Simulation summary

## Si(100)-(2×1) with one OH and one H coadsorbed on each dimer in a non-alternating arrangement along the row, Xe atom (no bond to the surface) of reacted XeF2 (split into Xe (with no bond to the surface) and 2 × F (on Si)), surface coverage 0.85 nm⁻²
PBEsol ΔSCF on r²SCAN+rVV10 geometries results
remark: not checked against measurements; other products may be lower
ΔEB(Xe 3d5/2) relative to Xe bound to 2 F in XeF2(g): -4.65 eV

## clean InP(110) surface, Xe atom (no bond to the surface) of reacted XeF2 (split into Xe (with no bond to the surface), F (on P) and F (on In)), surface coverage 0.68 nm⁻²
r²SCAN ΔSCF on r²SCAN+rVV10 geometries results
remark: not checked against measurements; other products may be lower
ΔEB(Xe 3d5/2) relative to Xe bound to 2 F in XeF2(g): -4.28 eV
initial-state term of ΔEB(Xe 3d5/2) relative to Xe attached to 2 F in XeF2 gas: -2.55 eV
core-hole screening part of the Xe 3d5/2 CLS relative to Xe coordinated to 2 F in an isolated XeF2 molecule: -1.73 eV

## α-cristobalite SiO2(101) surface with 4.9 Si-CH3 groups per nm², Xe atom (in FXe; bonded to F, and to C of the surface) of reacted XeF2 (split into CH3FXe (with CH3 from the slab, with no bond to the surface) and F (on Si)), surface coverage 0.61 nm⁻²
HSE06 ΔSCF on r²SCAN+rVV10 geometries results
remark: not checked against measurements; other products may be lower
ΔEB(Xe 3d5/2) relative to Xe bound to 2 F in XeF2(g): -2.96 eV

## (0001)-oriented 4H-SiC with all top-layer Si atoms capped 1:1 by H, Xe atom (no bond to the surface) of reacted XeF2 (split into Xe (with no bond to the surface), HF (with H from the slab, with no bond to the surface) and F (on Si)), surface coverage 1.02 nm⁻²
r²SCAN ΔSCF on r²SCAN+rVV10 geometries results
remark: not checked against measurements; other products may be lower
ΔEB(Xe 3d5/2) relative to Xe bound to 2 F in XeF2(g): -4.47 eV
initial-state term of ΔEB(Xe 3d5/2) relative to Xe attached to 2 F in XeF2 gas: -3.60 eV
core-hole screening part of the Xe 3d5/2 CLS relative to Xe coordinated to 2 F in an isolated XeF2 molecule: -0.87 eV